r²SCAN run on InGaZnO4 quenched into the amorphous state at 3 K ps⁻¹, Ga atom (bonded to 4 O; 2.76 Å from the defect) at interstitial H (charge -1; as H on metal; nearest metals Zn at 1.8 Å, Zn at 2.0 Å, Ga at 2.0 Å, Ga at 2.8 Å and Zn at 3.1 Å) (remark: not checked against measurements; a learned potential made the glass; usually not the lowest form at this charge; without the cell's charged background, about 0.2 eV higher per unit of positive charge; with the core hole its sign may differ) finished: initial-state Ga 1s core-level shift (CLS) from the mean Ga binding energy in the defect-free film = -0.13 eV, ΔEB(Ga 1s, initial state) with respect to the same site in the defect-free cell = -0.07 eV